FeSiO3 (ferrous metasilicate) (space group #15) was studied in r2SCAN+U, with faces that a learned potential relaxed and DFT didn't, where its energy of formation of a 5 nm nanocrystal based on surface slabs optimised with an ML potential instead of DFT equals -2.377 eV/atom.